First-principles data

Calculations on gaseous In(C5Me5) (name: (pentamethylcyclopentadienyl)indium) with ωB97M-V//ωB97X-D3(BJ) (remark: the ion is at best metastable) yield a In 5p share of the extra electron's orbital in the relaxed anion of 92 %, a C 2p share of the extra electron's orbital in the relaxed anion of 5 % and a root-mean-square radius of the extra electron's orbital in the relaxed anion of 3.1 Å.

With ωB97M-V//ωB97X-D3(BJ), we obtain for gaseous InH2(OMe) (name: dihydrido(methoxo)indium) a In 5p share of the extra electron's orbital in the relaxed anion of 59 %, a In 5s share of the extra electron's orbital in the relaxed anion of 18 %, a H 1s share of the extra electron's orbital in the relaxed anion of 12 %, a O 2p share of the extra electron's orbital in the relaxed anion of 6 %, a share of the extra electron's orbital in the relaxed anion that lies outside the free atoms' occupied shells of 5 % and a root-mean-square radius of the extra electron's orbital in the relaxed anion of 2.1 Å.

With ωB97M-V//ωB97X-D3(BJ), we obtain for gaseous InMe(SiMe3) (name: methyl(trimethylsilyl)indium) a In 5p share of the extra electron's orbital in the relaxed anion of 43 %, a In 5s share of the extra electron's orbital in the relaxed anion of 25 %, a Si 3p share of the extra electron's orbital in the relaxed anion of 10 %, a C 2p share of the extra electron's orbital in the relaxed anion of 8 %, a share of the extra electron's orbital in the relaxed anion that lies outside the free atoms' occupied shells of 5 % and a root-mean-square radius of the extra electron's orbital in the relaxed anion of 2.4 Å.

Calculations on gaseous InMe(vinyl) (name: methyl(vinyl)indium) with ωB97M-V//ωB97X-D3(BJ) yield a In 5p share of the extra electron's orbital in the relaxed anion of 35 %, a In 5s share of the extra electron's orbital in the relaxed anion of 33 %, a C 2p share of the extra electron's orbital in the relaxed anion of 18 %, a H 1s share of the extra electron's orbital in the relaxed anion of 5 %, a C 2s share of the extra electron's orbital in the relaxed anion of 4 % and a share of the extra electron's orbital in the relaxed anion that lies outside the free atoms' occupied shells of 6 %.

With ωB97M-V//ωB97X-D3(BJ), we obtain for gaseous InMe2(tBu) (name: (tert-butyl)dimethylindium) a In 5p share of the extra electron's orbital in the relaxed anion of 55 %, a In 5s share of the extra electron's orbital in the relaxed anion of 18 %, a C 2p share of the extra electron's orbital in the relaxed anion of 11 %, a H 1s share of the extra electron's orbital in the relaxed anion of 6 %, a share of the extra electron's orbital in the relaxed anion that lies outside the free atoms' occupied shells of 7 % and a root-mean-square radius of the extra electron's orbital in the relaxed anion of 2.3 Å.

Calculations on gaseous InMe2(NiPr2) (name: (diisopropylamido)dimethylindium) with ωB97M-V//ωB97X-D3(BJ) yield a In 5p share of the extra electron's orbital in the relaxed anion of 43 %, a In 5s share of the extra electron's orbital in the relaxed anion of 21 %, a C 2p share of the extra electron's orbital in the relaxed anion of 11 %, a N 2p share of the extra electron's orbital in the relaxed anion of 8 %, a H 1s share of the extra electron's orbital in the relaxed anion of 4 % and a share of the extra electron's orbital in the relaxed anion that lies outside the free atoms' occupied shells of 9 %.

Calculations on gaseous InMe(OH)2 (name: dihydroxo(methyl)indium) with ωB97M-V//ωB97X-D3(BJ) yield a In 5p share of the extra electron's orbital in the relaxed anion of 32 %, a In 5s share of the extra electron's orbital in the relaxed anion of 29 %, a O 2p share of the extra electron's orbital in the relaxed anion of 13 %, a C 2p share of the extra electron's orbital in the relaxed anion of 9 %, a share of the extra electron's orbital in the relaxed anion that lies outside the free atoms' occupied shells of 11 % and a root-mean-square radius of the extra electron's orbital in the relaxed anion of 2.2 Å.

Calculations on gaseous InH(OMe) (name: hydrido(methoxo)indium) with ωB97M-V//ωB97X-D3(BJ) yield a In 5p share of the extra electron's orbital in the relaxed anion of 42 %, a In 5s share of the extra electron's orbital in the relaxed anion of 30 %, a H 1s share of the extra electron's orbital in the relaxed anion of 21 % and a root-mean-square radius of the extra electron's orbital in the relaxed anion of 2.1 Å.

With ωB97M-V//ωB97X-D3(BJ), we obtain for gaseous In(SiH3)2 (name: bis(silyl)indium) a In 5p share of the extra electron's orbital in the relaxed anion of 36 %, a In 5s share of the extra electron's orbital in the relaxed anion of 30 %, a Si 3p share of the extra electron's orbital in the relaxed anion of 17 %, a H 1s share of the extra electron's orbital in the relaxed anion of 8 %, a Si 3s share of the extra electron's orbital in the relaxed anion of 4 % and a share of the extra electron's orbital in the relaxed anion that lies outside the free atoms' occupied shells of 5 %.

Calculations on gaseous In(NHMe)3 (name: tris(methylamido)indium) with ωB97M-V//ωB97X-D3(BJ) yield a In 5p share of the extra electron's orbital in the relaxed anion of 32 %, a N 2p share of the extra electron's orbital in the relaxed anion of 27 %, a In 5s share of the extra electron's orbital in the relaxed anion of 25 %, a share of the extra electron's orbital in the relaxed anion that lies outside the free atoms' occupied shells of 8 % and a root-mean-square radius of the extra electron's orbital in the relaxed anion of 2.4 Å.

With ωB97M-V//ωB97X-D3(BJ), we obtain for gaseous InMe2(NMe2) (name: (dimethylamido)dimethylindium) a In 5p share of the extra electron's orbital in the relaxed anion of 44 %, a In 5s share of the extra electron's orbital in the relaxed anion of 20 %, a C 2p share of the extra electron's orbital in the relaxed anion of 9 %, a N 2p share of the extra electron's orbital in the relaxed anion of 8 %, a H 1s share of the extra electron's orbital in the relaxed anion of 6 % and a share of the extra electron's orbital in the relaxed anion that lies outside the free atoms' occupied shells of 10 %.

With ωB97M-V//ωB97X-D3(BJ), we obtain for gaseous In(OMe) (name: methoxoindium) (remark: more diffuse functions might bind the anion more) a In 5p share of the extra electron's orbital in the relaxed anion of 97 % and a root-mean-square radius of the extra electron's orbital in the relaxed anion of 3.0 Å.

Calculations on gaseous InH2(OEt) (name: ethoxodihydridoindium) with ωB97M-V//ωB97X-D3(BJ) yield a In 5p share of the extra electron's orbital in the relaxed anion of 59 %, a In 5s share of the extra electron's orbital in the relaxed anion of 18 %, a H 1s share of the extra electron's orbital in the relaxed anion of 12 %, a O 2p share of the extra electron's orbital in the relaxed anion of 6 %, a share of the extra electron's orbital in the relaxed anion that lies outside the free atoms' occupied shells of 5 % and a root-mean-square radius of the extra electron's orbital in the relaxed anion of 2.1 Å.